Calculated properties

Task: estimate the r2SCAN+D3(BJ) result for Ca₄S₃OCl₄ [C2].
Answer: volume per atom 22.3 Å3/atom

Q: What does PET-OMAD-S (machine-learned potential) give for Sc₁₀Sb₃As₅Se₂ [Pm]?
A: The volume per atom is 21.2 Å3/atom.